Simulation summary

According to DD-RSH-CAM, Au on B's site in cubic BAs (F-43m) (remark: a charge may not be stable) has a minimum stable charge state of -2 e.
At the HSE level, substitutional Ti on the Ge site in Ge₄SeS₃ (No. 2) (chemically ordered alloy, 2i site, 3 S neighbors, mean bond length 2.44 Å) (remark: a charge may not be stable; this method missed its lab check) shows a minimum stable charge state of -2 e.
At the r2SCAN with HSE06 band edges level, substitutional Cr on the Ce site in ceria (CeO₂) (remark: a charge may not be stable; a further charge may be stable; a lower state may be missing; the carriers may be the host's own; this method missed its lab check) shows a minimum stable charge state of -2 e.
According to r2SCAN+rVV10 with HSE06 band edges, Ag on Mo's site in 3R-MoS2 (R3m) (remark: a charge may not be stable; a lower state may be missing) has a minimum stable charge state of -2 e.